Relaxed structures from a DFT study of S on O's site near the interface of amorphous HfO2 on monolayer WS2

They can include metastable forms and reference structures, such as a clean host or a free molecule. Learned potentials proposed many of the starting structures, and made any amorphous part.

A periodic cell (H8Hf46O95S33W16, charge +2, net moment 2 μB), relaxed in r2SCAN+rVV10:
198
Lattice="12.6808 0 0 0 10.9819 0 0 0 19.6542" pbc="T T T"
S 1.538 1.401 1.491
S 4.684 1.406 1.503
S 7.851 1.399 1.453
S 11.056 1.402 1.475
S 3.115 4.15 1.539
S 6.262 4.149 1.492
S 9.462 4.128 1.471
S 12.645 4.135 1.485
S 1.546 6.881 1.503
S 4.673 6.903 1.548
S 7.849 6.882 1.474
S 11.049 6.871 1.451
S 3.127 9.638 1.502
S 6.275 9.634 1.504
S 9.466 9.644 1.458
S 12.653 9.633 1.456
W 6.285 0.484 3.047
W 9.452 0.482 3.007
W 12.627 0.471 3.035
W 7.865 3.23 3.021
W 11.047 3.23 3.041
W 9.449 5.97 3.014
W 12.626 5.969 3.04
W 1.534 8.713 3.049
W 7.877 8.719 3.03
W 11.055 8.714 3
W 3.104 0.483 3.065
W 1.527 3.22 3.076
W 4.701 3.231 3.077
W 3.11 5.976 3.099
W 6.283 5.977 3.062
W 4.701 8.727 3.081
S 1.501 1.38 4.609
S 4.7 1.391 4.613
S 7.887 1.401 4.569
S 11.016 1.384 4.59
S 6.306 4.144 4.617
S 9.451 4.147 4.587
S 12.613 4.15 4.614
S 1.51 6.892 4.631
S 4.715 6.893 4.643
S 7.887 6.895 4.595
S 11.023 6.889 4.562
S 3.104 9.633 4.63
S 6.313 9.636 4.614
S 9.477 9.625 4.56
S 12.62 9.615 4.579
S 3.116 4.136 4.655
H 8.231 0.001 6.992
S 5.974 0.922 7.153
H 9.113 3.472 7.225
H 11.089 7.224 7.167
O 2.446 1.87 7.302
H 6.272 5.48 7.347
O 11.844 10.554 7.307
O 9.122 10.825 7.332
O 12.069 2.543 7.35
O 12.003 7.364 7.449
O 6.744 6.311 7.513
Hf 10.754 1.137 7.58
O 1.574 4.697 7.641
O 3.626 6.57 7.553
O 5.373 3.894 7.864
O 1.733 9.532 7.874
O 8.962 2.894 7.993
O 4.143 9.785 8.032
Hf 3.599 4.702 8.277
Hf 2.669 0.242 8.358
Hf 1.043 2.821 8.38
O 11.015 4.888 8.407
O 7.551 8.886 8.499
Hf 12.481 9.132 8.47
Hf 0.087 5.735 8.639
Hf 6.796 2.794 8.706
Hf 3.188 8.055 8.696
Hf 5.927 9.97 8.884
O 1.259 7.396 9.123
O 7.361 0.63 9.231
O 0.889 1.021 9.296
Hf 7.196 6.917 9.3
O 9.152 6.447 9.434
Hf 9.033 10.046 9.412
O 10.443 0.68 9.474
O 10.62 8.831 9.456
O 2.954 3.194 9.571
O 7.449 4.579 9.6
O 5.268 7.979 9.574
Hf 9.601 4.415 9.692
O 0.628 4.2 10.03
O 3.582 5.621 10.099
O 3.035 0.15 10.324
O 0.414 9.621 10.368
O 5.886 2.583 10.45
O 12.096 6.518 10.473
O 11.069 3.193 10.66
O 5.653 10.573 10.745
O 3.018 8.242 10.83
O 8.45 2.652 10.87
O 8.375 8.535 10.882
Hf 10.143 7.353 11.02
Hf 1.04 0.486 11.248
O 6.469 6.24 11.178
Hf 0.832 7.856 11.246
Hf 10.208 1.56 11.332
O 8.744 10.947 11.292
Hf 6.953 1.065 11.411
Hf 2.741 4.017 11.4
Hf 4.557 6.87 11.407
O 10.182 5.338 11.475
Hf 6.731 4.183 11.607
Hf 12.118 4.683 11.731
Hf 3.931 10.144 11.861
O 1.428 5.543 11.988
O 1.679 2.298 12.09
O 11.927 0.733 12.216
O 4.748 4.41 12.209
O 11.585 8.255 12.172
O 5.182 8.59 12.481
O 1.984 10.253 12.531
Hf 8.171 9.31 12.788
O 4.478 0.623 13.01
O 6.755 2.47 13.001
O 8.106 4.684 13.05
O 9.21 7.408 13.031
O 1.434 7.91 13.107
O 7.046 10.903 13.177
O 9.699 1.719 13.291
O 3.682 6.593 13.26
O 12.234 3.575 13.421
O 9.871 9.851 13.532
O 2.69 4.046 13.657
O 12.114 6.149 13.687
Hf 1.707 6.095 14.058
Hf 10.984 7.96 14.111
Hf 11.081 0.385 14.181
Hf 1.267 2.603 14.183
O 5.94 5.992 14.224
Hf 8.451 3.035 14.309
Hf 7.982 6.302 14.422
Hf 4.993 7.831 14.377
O 7.134 8.343 14.428
Hf 1.526 9.472 14.443
Hf 5.795 0.897 14.456
Hf 4.536 4.523 14.468
O 12.164 9.62 14.595
O 1.656 0.563 14.707
O 3.482 9.122 14.874
O 4.7 2.535 15.119
Hf 11.483 4.789 15.222
O 9.92 6.182 15.168
O 12.37 1.769 15.386
O 0.86 4.569 15.364
O 1.294 7.551 15.441
O 7.426 1.798 15.526
O 10.101 3.276 15.486
O 7.732 4.544 15.529
O 3.305 5.768 15.552
O 5.637 10.287 15.658
O 10.088 0.565 15.85
O 9.848 8.732 15.909
O 2.198 2.619 16.143
O 11.905 6.575 16.444
O 5.171 7.809 16.408
O 7.776 6.941 16.498
O 5.213 4.513 16.622
Hf 7.019 8.91 16.633
O 1.568 9.689 16.695
Hf 1.213 0.741 16.759
Hf 3.819 9.522 16.892
Hf 11.148 2.103 17.08
Hf 4.168 2.491 17.104
Hf 10.083 7.127 17.139
O 11.746 4.104 17.202
O 8.004 10.55 17.186
O 3.28 0.552 17.323
Hf 1.154 4.005 17.335
Hf 7.126 5.083 17.35
Hf 0.743 7.745 17.305
O 11.991 0.14 17.445
Hf 10.178 10.199 17.4
Hf 7.681 1.579 17.501
Hf 3.726 5.997 17.495
O 5.739 1.586 17.916
O 1.539 5.94 17.913
O 2.994 7.925 17.856
O 11.506 8.477 17.988
O 0.477 2.231 18.055
O 3.18 4.009 18.098
O 9.672 1.288 18.238
O 7.768 3.453 18.163
O 5.578 9.487 18.171
O 9.092 5.678 18.265
O 8.831 8.521 18.273
O 5.611 6.106 18.544
H 5.765 10.376 18.513
H 9.475 4.874 18.638
H 5.776 6.945 18.992
H 8.691 8.307 19.201

A periodic cell (H8Hf46O95S33W16), relaxed in r2SCAN+rVV10:
198
Lattice="12.6808 0 0 0 10.9819 0 0 0 19.6542" pbc="T T T"
S 1.415 1.68 1.433
S 4.575 1.684 1.424
S 7.745 1.675 1.424
S 10.942 1.685 1.442
S 6.175 4.413 1.446
S 12.514 4.404 1.442
S 7.744 7.146 1.435
S 10.923 7.137 1.413
S 1.417 7.157 1.426
S 3.01 9.914 1.415
S 6.169 9.929 1.447
S 9.351 9.927 1.412
S 12.529 9.915 1.399
S 2.993 4.43 1.458
S 9.354 4.391 1.465
S 4.571 7.177 1.465
W 12.517 0.749 2.994
W 2.994 0.76 2.986
W 6.163 0.77 3.002
W 9.343 0.763 2.978
W 1.416 3.5 3.016
W 4.582 3.508 2.997
W 7.754 3.496 3.005
W 10.939 3.495 3.027
W 6.166 6.248 3.009
W 9.338 6.242 2.994
W 12.514 6.244 2.991
W 2.995 6.255 3.017
W 1.425 8.992 2.976
W 4.583 9.007 3.001
W 7.757 8.991 2.977
W 10.943 8.985 2.953
S 4.559 1.684 4.538
S 10.92 7.17 4.532
S 9.356 9.894 4.511
S 12.522 9.883 4.521
S 10.918 1.642 4.569
S 1.412 1.658 4.564
S 7.762 1.665 4.558
S 3.008 4.42 4.582
S 6.167 4.417 4.571
S 9.339 4.417 4.579
S 12.518 4.431 4.58
S 1.407 7.174 4.565
S 4.587 7.178 4.574
S 7.758 7.173 4.557
S 2.994 9.916 4.559
S 6.181 9.908 4.554
H 9.306 10.377 6.734
S 5.831 0.928 7.219
O 12.24 2.601 7.198
H 9.317 3.285 7.303
H 6.397 5.333 7.346
H 11.117 6.988 7.274
O 12.009 10.565 7.281
O 12.049 7.18 7.435
O 1.727 9.054 7.399
O 2.491 1.57 7.517
O 6.8 6.192 7.532
O 9.4 10.904 7.537
O 1.741 4.651 7.74
O 3.792 6.624 7.689
Hf 11.13 1.146 7.942
O 5.37 3.724 8.025
O 9.145 2.793 8.124
Hf 12.645 9.024 8.25
Hf 1.115 2.74 8.364
Hf 3.714 4.796 8.364
O 4.089 10.046 8.406
O 11.102 4.828 8.511
Hf 3.098 8.259 8.535
O 7.686 8.794 8.462
Hf 6.97 2.595 8.734
Hf 0.193 5.665 8.731
Hf 3.833 1.198 8.795
Hf 6.064 9.943 8.851
O 1.324 7.333 9.224
Hf 7.251 6.848 9.302
O 7.495 0.462 9.389
O 0.184 1.321 9.425
O 10.712 8.693 9.445
O 9.198 6.37 9.464
Hf 9.139 9.948 9.468
O 3.098 3.003 9.619
O 7.498 4.464 9.613
O 5.435 7.989 9.573
O 10.45 0.541 9.714
Hf 9.65 4.362 9.741
O 0.693 4.109 10.039
O 0.492 9.686 10.13
O 3.637 5.452 10.264
O 2.888 0.394 10.4
O 5.885 2.39 10.389
O 12.209 6.465 10.574
O 11.059 3.132 10.743
O 3.06 8.348 10.699
O 5.504 10.653 10.666
O 8.423 2.546 10.907
O 8.415 8.434 10.909
Hf 10.234 7.294 11.011
Hf 0.918 0.517 11.119
O 6.412 6.109 11.163
Hf 0.843 8.009 11.211
Hf 4.577 7.001 11.26
Hf 7.004 0.907 11.433
Hf 10.209 1.508 11.448
O 8.796 10.819 11.444
Hf 2.848 3.893 11.537
O 10.242 5.3 11.506
Hf 6.747 4.049 11.6
Hf 12.179 4.604 11.759
Hf 3.821 10.176 11.808
O 1.652 2.242 12.119
O 1.471 5.299 12.081
O 11.638 8.281 12.191
O 11.93 0.679 12.321
O 4.824 4.029 12.332
O 1.809 10.108 12.405
O 5.082 8.607 12.483
Hf 8.231 9.209 12.811
O 6.803 2.295 13.023
O 8.106 4.561 13.045
O 9.262 7.318 13.05
O 1.54 7.776 13.04
O 4.345 0.519 13.114
O 3.755 6.43 13.103
O 6.938 10.701 13.146
O 9.689 1.598 13.397
O 12.204 3.485 13.467
O 9.897 9.741 13.626
O 2.739 3.905 13.73
O 12.133 6.069 13.673
Hf 1.763 5.992 14.037
Hf 11.016 7.854 14.145
Hf 11.108 0.268 14.242
Hf 1.253 2.496 14.186
O 5.969 5.876 14.213
Hf 4.962 7.68 14.314
Hf 5.787 0.781 14.445
Hf 8.444 2.925 14.358
Hf 7.994 6.205 14.411
O 7.116 8.223 14.394
Hf 1.538 9.368 14.386
Hf 4.601 4.383 14.475
O 12.193 9.505 14.648
O 1.642 0.452 14.68
O 3.483 9.019 14.853
O 4.734 2.415 15.162
Hf 11.498 4.692 15.215
O 9.923 6.068 15.176
O 12.374 1.667 15.416
O 0.886 4.486 15.363
O 1.296 7.468 15.39
O 10.1 3.188 15.527
O 7.721 4.453 15.532
O 3.39 5.767 15.474
O 7.422 1.676 15.557
O 5.641 10.219 15.699
O 10.09 0.47 15.899
O 9.855 8.628 15.935
O 2.193 2.499 16.142
O 5.175 7.718 16.344
O 11.917 6.511 16.392
O 7.785 6.851 16.488
O 5.218 4.427 16.619
Hf 7.013 8.803 16.608
O 1.586 9.591 16.674
Hf 1.209 0.633 16.753
Hf 3.835 9.425 16.862
Hf 11.145 2.013 17.11
Hf 4.17 2.372 17.123
Hf 10.105 7.03 17.15
O 11.761 4.027 17.201
O 8.001 10.43 17.213
O 3.282 0.448 17.319
Hf 1.164 3.903 17.329
Hf 0.765 7.663 17.27
Hf 7.127 4.999 17.355
Hf 10.182 10.1 17.444
O 11.999 0.039 17.465
Hf 7.672 1.462 17.537
Hf 3.738 5.913 17.456
O 3.007 7.83 17.817
O 1.558 5.851 17.857
O 5.737 1.502 17.954
O 0.473 2.134 18.049
O 11.548 8.374 17.979
O 7.778 3.359 18.133
O 3.185 3.921 18.062
O 5.593 9.276 18.167
O 9.67 1.185 18.263
O 9.081 5.591 18.253
O 8.893 8.419 18.303
O 5.596 6.048 18.512
H 5.808 10.087 18.649
H 9.449 4.811 18.685
H 5.739 6.867 19.005
H 8.73 8.182 19.223

A periodic cell (H8Hf46O95S33W16), relaxed in r2SCAN+rVV10:
198
Lattice="12.6808 0 0 0 10.9819 0 0 0 19.6542" pbc="T T T"
S 4.365 1.55 1.446
S 2.793 9.787 1.446
S 12.309 9.79 1.44
S 1.192 1.546 1.471
S 7.543 1.547 1.463
S 10.723 1.559 1.507
S 2.77 4.289 1.482
S 5.965 4.278 1.465
S 9.145 4.267 1.502
S 12.296 4.274 1.488
S 1.202 7.028 1.458
S 4.359 7.041 1.472
S 7.547 7.026 1.455
S 10.718 7.011 1.456
S 5.953 9.798 1.475
S 9.135 9.807 1.464
W 2.781 0.633 3.017
W 5.95 0.639 3.031
W 9.121 0.636 3.037
W 12.305 0.615 3.041
W 4.371 3.376 3.018
W 7.541 3.37 3.039
W 2.788 6.121 3.035
W 5.957 6.12 3.02
W 9.126 6.117 3.031
W 12.306 6.116 3.035
W 1.21 8.862 3.008
W 4.373 8.873 3.024
W 7.535 8.862 3.008
W 10.73 8.855 2.998
W 1.201 3.367 3.055
W 10.723 3.376 3.08
S 9.13 9.75 4.542
S 1.199 1.524 4.597
S 7.53 1.541 4.605
S 10.703 1.514 4.628
S 4.353 1.556 4.567
S 2.804 4.29 4.606
S 5.95 4.296 4.59
S 9.115 4.298 4.62
S 12.313 4.304 4.627
S 1.214 7.042 4.594
S 4.381 7.043 4.587
S 7.536 7.044 4.581
S 10.709 7.039 4.578
S 12.311 9.746 4.564
S 2.788 9.784 4.585
S 5.96 9.781 4.592
H 8.897 10.097 6.728
H 11.271 7.234 7.077
O 2.403 1.82 7.222
H 9.127 3.398 7.216
O 12.105 2.483 7.348
O 11.956 10.542 7.335
S 5.406 0.985 7.434
H 6.38 5.413 7.406
O 9.196 10.711 7.406
O 6.869 6.248 7.53
O 12.154 7.345 7.452
Hf 10.792 1.085 7.565
O 3.705 6.493 7.564
O 1.638 4.636 7.661
O 5.492 3.914 7.901
O 1.893 9.538 7.947
O 9.012 2.805 7.979
O 4.289 9.593 8.026
Hf 2.95 0.251 8.3
Hf 3.687 4.632 8.27
Hf 1.091 2.733 8.36
O 11.131 4.827 8.44
O 7.652 8.837 8.519
Hf 12.644 9.128 8.477
Hf 0.193 5.697 8.645
Hf 6.841 2.641 8.684
Hf 3.321 7.973 8.739
Hf 6.063 10.011 8.85
O 1.359 7.356 9.148
O 7.532 0.586 9.317
O 1.031 0.982 9.324
Hf 7.285 6.871 9.312
O 10.505 0.663 9.471
O 9.25 6.379 9.451
O 10.747 8.784 9.479
Hf 9.138 9.991 9.458
O 3.06 3.101 9.55
O 7.556 4.478 9.616
O 5.368 7.849 9.629
Hf 9.689 4.347 9.707
O 0.784 4.16 10.077
O 3.662 5.548 10.103
O 3.167 0.065 10.306
O 0.516 9.567 10.401
O 6.019 2.506 10.481
O 12.203 6.458 10.493
O 11.206 3.139 10.659
O 5.788 10.5 10.754
O 3.126 8.156 10.88
O 8.489 8.475 10.902
O 8.602 2.609 10.954
Hf 10.257 7.295 11.014
Hf 1.185 0.417 11.234
O 6.612 6.165 11.21
Hf 10.347 1.51 11.35
Hf 0.945 7.797 11.258
Hf 7.107 0.987 11.409
Hf 2.799 3.954 11.357
Hf 4.687 6.757 11.419
O 8.915 10.874 11.361
O 10.284 5.274 11.482
Hf 6.859 4.108 11.599
Hf 12.225 4.633 11.735
Hf 4.059 10.048 11.831
O 1.53 5.506 12.01
O 1.796 2.229 12.101
O 12.062 0.671 12.23
O 4.86 4.385 12.196
O 11.693 8.191 12.19
O 5.31 8.502 12.484
O 2.119 10.178 12.536
Hf 8.3 9.247 12.805
O 4.569 0.507 13.039
O 6.864 2.397 13.024
O 9.326 7.34 13.045
O 8.22 4.617 13.072
O 1.533 7.847 13.128
O 7.16 10.829 13.188
O 9.837 1.659 13.32
O 3.796 6.529 13.301
O 12.346 3.516 13.425
O 2.796 3.988 13.643
O 9.995 9.777 13.569
O 12.22 6.086 13.707
Hf 1.82 6.032 14.069
Hf 11.1 7.895 14.121
Hf 11.213 0.316 14.183
Hf 1.381 2.543 14.175
O 6.057 5.935 14.243
Hf 8.562 2.963 14.315
Hf 5.9 0.832 14.443
Hf 8.1 6.233 14.432
Hf 5.115 7.777 14.379
O 7.26 8.279 14.445
Hf 1.648 9.41 14.442
Hf 4.641 4.471 14.451
O 12.288 9.55 14.613
O 1.766 0.501 14.704
O 3.595 9.05 14.89
O 4.815 2.483 15.108
Hf 11.594 4.724 15.234
O 10.036 6.122 15.188
O 12.486 1.707 15.387
O 0.97 4.502 15.365
O 7.542 1.729 15.539
O 10.213 3.214 15.502
O 7.856 4.479 15.545
O 1.409 7.486 15.458
O 3.402 5.672 15.574
O 5.756 10.214 15.652
O 10.213 0.493 15.853
O 9.966 8.664 15.928
O 2.319 2.557 16.135
O 5.284 7.739 16.413
O 12.027 6.497 16.472
O 7.893 6.881 16.516
O 5.332 4.452 16.628
Hf 7.133 8.843 16.635
O 1.684 9.63 16.704
Hf 1.332 0.68 16.756
Hf 3.935 9.458 16.895
Hf 11.264 2.039 17.079
Hf 4.288 2.435 17.096
O 11.867 4.035 17.209
Hf 10.208 7.064 17.159
O 8.119 10.479 17.198
O 3.398 0.491 17.309
Hf 1.279 3.942 17.332
Hf 0.868 7.681 17.321
Hf 7.236 5.022 17.36
Hf 10.299 10.137 17.405
O 12.11 0.083 17.453
Hf 7.788 1.512 17.509
Hf 3.843 5.932 17.508
O 5.844 1.513 17.91
O 1.665 5.87 17.927
O 3.105 7.863 17.853
O 0.602 2.171 18.045
O 11.64 8.42 17.989
O 3.302 3.937 18.099
O 9.781 1.229 18.228
O 7.863 3.387 18.171
O 5.698 9.416 18.162
O 9.206 5.608 18.264
O 8.983 8.461 18.298
H 5.884 10.295 18.528
O 5.715 6.043 18.553
H 9.58 4.819 18.672
H 5.884 6.835 19.077
H 8.845 8.275 19.231

A periodic cell (H8Hf46O95S33W16, charge +1, net moment 1 μB), relaxed in r2SCAN+rVV10:
198
Lattice="12.6808 0 0 0 10.9819 0 0 0 19.6542" pbc="T T T"
S 4.264 1.598 1.429
S 1.096 7.074 1.438
S 2.689 9.833 1.425
S 12.199 9.842 1.428
S 1.083 1.593 1.459
S 7.448 1.598 1.459
S 10.619 1.61 1.509
S 2.664 4.333 1.461
S 5.868 4.326 1.455
S 9.044 4.318 1.503
S 12.187 4.321 1.481
S 4.263 7.086 1.451
S 7.45 7.077 1.452
S 10.612 7.059 1.452
S 5.853 9.849 1.467
S 9.028 9.857 1.459
W 2.676 0.679 2.997
W 5.849 0.69 3.019
W 9.02 0.684 3.037
W 12.204 0.663 3.035
W 1.098 3.414 3.042
W 4.266 3.426 3
W 7.439 3.419 3.037
W 2.686 6.168 3.011
W 5.854 6.168 3.009
W 9.024 6.166 3.032
W 12.204 6.164 3.024
W 1.106 8.909 2.988
W 4.268 8.92 3.006
W 7.431 8.912 3.005
W 10.625 8.904 2.99
W 10.621 3.426 3.082
S 4.244 1.605 4.543
S 9.025 9.796 4.537
S 12.211 9.79 4.55
S 1.104 1.572 4.586
S 7.427 1.59 4.599
S 10.606 1.561 4.63
S 2.701 4.341 4.586
S 5.84 4.346 4.579
S 9.011 4.347 4.621
S 12.218 4.355 4.619
S 1.117 7.091 4.572
S 4.272 7.091 4.569
S 7.428 7.093 4.576
S 10.612 7.089 4.574
S 2.682 9.831 4.564
S 5.85 9.833 4.582
H 8.923 10.099 6.708
H 11.292 7.279 7.018
O 2.393 1.899 7.237
H 9.158 3.397 7.209
H 6.407 5.369 7.317
O 11.984 10.581 7.322
S 5.294 1.193 7.448
O 12.084 2.523 7.36
O 12.163 7.391 7.423
O 9.207 10.705 7.402
Hf 10.791 1.103 7.544
O 6.805 6.217 7.556
O 1.687 4.675 7.683
O 3.75 6.499 7.662
O 5.476 3.712 7.901
O 1.916 9.594 7.924
O 4.341 9.735 7.945
O 9.069 2.81 7.981
Hf 2.907 0.338 8.322
Hf 3.688 4.612 8.326
Hf 1.051 2.792 8.384
O 11.116 4.894 8.4
O 7.658 8.84 8.514
Hf 12.649 9.158 8.454
Hf 0.198 5.74 8.631
Hf 3.315 8.082 8.67
Hf 6.967 2.613 8.787
Hf 6.072 9.991 8.898
O 1.38 7.406 9.106
O 7.505 0.573 9.283
O 1.042 1.016 9.323
Hf 7.295 6.865 9.31
Hf 9.159 9.984 9.447
O 10.503 0.663 9.453
O 9.241 6.399 9.454
O 10.769 8.793 9.468
O 3.036 3.114 9.605
O 7.562 4.477 9.605
O 5.396 7.979 9.59
Hf 9.726 4.373 9.686
O 0.681 4.189 9.994
O 3.776 5.481 10.178
O 3.197 0.105 10.316
O 0.533 9.609 10.378
O 6.029 2.496 10.521
O 12.246 6.491 10.488
O 11.186 3.144 10.655
O 3.141 8.21 10.79
O 5.819 10.49 10.783
O 8.577 2.58 10.879
O 8.505 8.475 10.9
Hf 10.286 7.307 11.017
Hf 1.2 0.454 11.239
O 6.568 6.166 11.175
Hf 0.957 7.852 11.233
Hf 10.352 1.505 11.333
O 8.907 10.876 11.344
Hf 4.68 6.888 11.367
Hf 7.111 0.982 11.464
Hf 2.966 3.931 11.467
O 10.326 5.295 11.456
Hf 6.881 4.106 11.631
Hf 12.269 4.631 11.72
Hf 4.076 10.129 11.878
O 1.587 5.417 12.002
O 1.841 2.236 12.123
O 12.075 0.686 12.207
O 11.722 8.215 12.182
O 4.928 4.207 12.305
O 5.286 8.551 12.509
O 2.129 10.193 12.527
Hf 8.325 9.241 12.811
O 4.652 0.604 13.008
O 6.942 2.389 13.046
O 9.359 7.344 13.041
O 8.267 4.618 13.062
O 1.596 7.84 13.085
O 3.831 6.497 13.198
O 7.194 10.818 13.224
O 9.851 1.667 13.298
O 12.38 3.518 13.421
O 10.023 9.783 13.555
O 2.843 3.978 13.706
O 12.263 6.093 13.68
Hf 1.86 6.028 14.047
Hf 11.135 7.896 14.123
Hf 11.232 0.325 14.174
Hf 1.407 2.542 14.193
O 6.092 5.905 14.223
Hf 8.603 2.972 14.335
Hf 8.128 6.238 14.434
Hf 5.108 7.716 14.376
O 7.257 8.265 14.426
Hf 1.674 9.405 14.436
Hf 5.956 0.842 14.488
Hf 4.697 4.432 14.493
O 12.317 9.56 14.592
O 1.804 0.5 14.707
O 3.631 9.057 14.87
O 4.846 2.456 15.159
Hf 11.635 4.731 15.218
O 10.066 6.114 15.174
O 12.514 1.704 15.384
O 1.012 4.518 15.37
O 1.432 7.491 15.425
O 10.257 3.215 15.495
O 7.876 4.484 15.546
O 3.492 5.771 15.525
O 7.577 1.739 15.563
O 5.772 10.245 15.689
O 10.239 0.497 15.84
O 9.996 8.661 15.91
O 2.337 2.554 16.152
O 12.054 6.518 16.433
O 5.315 7.748 16.396
O 7.924 6.884 16.506
O 5.354 4.457 16.632
Hf 7.156 8.843 16.63
O 1.711 9.628 16.682
Hf 1.351 0.677 16.758
Hf 3.968 9.466 16.886
Hf 11.289 2.045 17.077
Hf 4.302 2.417 17.138
Hf 10.238 7.064 17.149
O 11.892 4.049 17.199
O 8.146 10.481 17.181
O 3.412 0.486 17.334
Hf 1.298 3.945 17.34
Hf 0.894 7.689 17.299
O 12.133 0.079 17.442
Hf 7.263 5.029 17.366
Hf 10.322 10.138 17.394
Hf 7.808 1.509 17.54
Hf 3.87 5.948 17.497
O 3.134 7.873 17.836
O 5.866 1.513 17.945
O 1.693 5.883 17.899
O 0.609 2.172 18.044
O 11.668 8.415 17.975
O 3.323 3.955 18.094
O 9.808 1.224 18.223
O 7.889 3.392 18.169
O 5.732 9.38 18.167
O 9.231 5.613 18.256
O 9.015 8.467 18.285
O 5.736 6.067 18.541
H 5.922 10.241 18.571
H 9.607 4.829 18.674
H 5.906 6.864 19.059
H 8.886 8.283 19.221

A periodic cell (H8Hf46O95S33W16, charge +2), relaxed in r2SCAN+rVV10:
198
Lattice="12.6808 0 0 0 10.9819 0 0 0 19.6542" pbc="T T T"
S 1.089 0.994 1.481
S 4.271 0.987 1.467
S 7.457 0.997 1.488
S 10.622 1.002 1.533
S 2.675 3.734 1.486
S 5.862 3.744 1.47
S 12.203 3.75 1.489
S 9.047 3.755 1.508
S 1.099 6.495 1.488
S 4.254 6.491 1.498
S 7.463 6.501 1.517
S 10.62 6.502 1.508
S 2.691 9.225 1.482
S 5.867 9.216 1.52
S 12.201 9.244 1.502
S 9.029 9.244 1.569
W 2.678 0.075 3.034
W 4.272 2.822 3.035
W 7.443 2.832 3.047
W 2.683 5.567 3.048
W 5.858 5.57 3.042
W 5.856 0.08 3.05
W 9.025 0.102 3.089
W 12.214 0.08 3.076
W 1.106 2.823 3.057
W 10.629 2.85 3.073
W 9.037 5.582 3.076
W 12.21 5.582 3.059
W 1.11 8.318 3.057
W 4.269 8.317 3.068
W 7.432 8.313 3.1
W 10.636 8.32 3.081
S 1.113 0.993 4.619
S 4.25 0.983 4.578
S 7.424 1.012 4.624
S 10.624 1.022 4.642
S 2.703 3.742 4.611
S 5.851 3.743 4.598
S 9.024 3.748 4.629
S 12.223 3.767 4.617
S 1.119 6.488 4.623
S 4.274 6.47 4.609
S 7.431 6.472 4.64
S 10.628 6.487 4.638
S 2.687 9.237 4.622
S 5.842 9.243 4.646
S 9.032 9.227 4.634
S 12.224 9.232 4.626
H 8.981 10.145 6.671
H 11.401 7.415 6.969
H 9.201 3.461 7.129
O 2.314 2.04 7.15
O 12.068 10.711 7.263
S 5.244 1.898 7.411
O 12.075 2.654 7.382
H 6.412 5.417 7.381
O 12.247 7.549 7.417
O 9.244 10.762 7.366
Hf 10.837 1.182 7.487
O 3.52 6.898 7.571
O 1.77 4.913 7.696
O 5.436 3.555 7.815
O 4.421 10.117 7.945
O 9.139 2.959 7.962
O 5.977 6.045 7.972
O 1.962 9.866 7.986
Hf 1.082 3.02 8.309
Hf 3.804 5.019 8.258
Hf 2.936 0.626 8.356
O 11.237 5.059 8.439
O 7.658 8.872 8.463
Hf 0.004 9.331 8.47
Hf 0.283 5.965 8.655
Hf 3.299 8.392 8.717
Hf 7.126 2.668 8.854
Hf 6.1 10.04 8.947
O 7.492 0.64 9.205
O 1.374 7.67 9.157
Hf 7.231 6.946 9.346
O 10.524 0.749 9.405
O 1.118 1.303 9.354
O 9.2 6.533 9.378
O 10.788 8.911 9.434
Hf 9.168 10.077 9.402
O 3.16 3.384 9.451
Hf 9.77 4.519 9.645
O 7.574 4.633 9.584
O 5.374 8.174 9.591
O 0.834 4.356 10.068
O 3.706 5.796 10.085
O 3.224 0.296 10.345
O 0.522 9.832 10.387
O 6.046 2.636 10.51
O 12.255 6.658 10.493
O 11.216 3.307 10.637
O 8.586 2.666 10.709
O 5.846 10.642 10.805
O 3.147 8.405 10.86
O 8.488 8.608 10.861
Hf 10.274 7.456 10.986
Hf 1.22 0.648 11.245
O 6.568 6.375 11.173
O 8.892 0.029 11.294
Hf 10.374 1.638 11.267
Hf 2.828 4.141 11.316
Hf 0.928 8.055 11.271
O 10.314 5.451 11.414
Hf 7.109 1.128 11.495
Hf 4.633 7.018 11.451
Hf 6.819 4.286 11.608
Hf 12.272 4.819 11.726
Hf 4.08 10.294 11.894
O 1.579 5.699 11.992
O 1.85 2.449 12.088
O 11.683 8.404 12.144
O 12.081 0.875 12.184
O 4.866 4.569 12.172
O 5.319 8.715 12.494
O 2.142 10.401 12.547
Hf 8.328 9.415 12.789
O 4.71 0.786 12.982
O 6.927 2.6 12.996
O 8.232 4.811 13.012
O 9.355 7.524 13.011
O 1.55 8.061 13.116
O 9.826 1.861 13.214
O 7.243 0.041 13.256
O 3.808 6.749 13.289
O 12.394 3.71 13.403
O 10.02 9.978 13.523
O 2.834 4.201 13.647
O 12.241 6.282 13.656
Hf 11.224 0.537 14.144
Hf 1.844 6.233 14.058
Hf 11.123 8.1 14.107
Hf 1.428 2.754 14.186
O 6.072 6.127 14.209
Hf 8.604 3.174 14.293
Hf 8.119 6.428 14.413
Hf 5.147 7.976 14.403
O 7.283 8.462 14.428
Hf 5.955 1.03 14.503
Hf 4.66 4.666 14.485
Hf 1.666 9.619 14.455
O 12.305 9.777 14.563
O 1.822 0.713 14.706
O 3.622 9.258 14.875
O 4.841 2.669 15.12
Hf 11.626 4.928 15.21
O 10.057 6.309 15.152
O 12.519 1.905 15.362
O 10.257 3.406 15.447
O 1 4.711 15.355
O 1.419 7.694 15.437
O 7.581 1.947 15.522
O 7.87 4.677 15.511
O 3.437 5.909 15.568
O 5.768 10.393 15.641
O 10.233 0.708 15.805
O 10.01 8.851 15.869
O 2.346 2.772 16.14
O 12.04 6.707 16.43
O 5.313 7.942 16.428
O 7.926 7.074 16.489
O 5.347 4.654 16.612
Hf 7.159 9.038 16.657
O 1.699 9.832 16.689
Hf 1.356 0.886 16.754
Hf 3.956 9.664 16.899
Hf 11.293 2.24 17.059
Hf 4.305 2.637 17.111
Hf 10.219 7.254 17.132
O 8.152 10.694 17.122
O 11.885 4.239 17.183
O 3.414 0.694 17.312
Hf 1.296 4.15 17.334
Hf 7.262 5.221 17.345
Hf 0.877 7.884 17.304
Hf 10.321 10.333 17.342
O 12.126 0.281 17.418
Hf 7.818 1.714 17.501
Hf 3.863 6.142 17.52
O 3.124 8.07 17.845
O 5.869 1.693 17.887
O 1.675 6.084 17.904
O 0.617 2.372 18.037
O 11.634 8.613 17.959
O 3.32 4.157 18.102
O 9.805 1.438 18.196
O 7.869 3.584 18.154
O 9.227 5.789 18.238
O 8.971 8.674 18.225
O 5.721 9.677 18.157
O 5.753 6.227 18.54
H 5.885 10.582 18.476
H 9.606 5.015 18.671
H 5.933 6.967 19.133
H 8.877 8.629 19.187
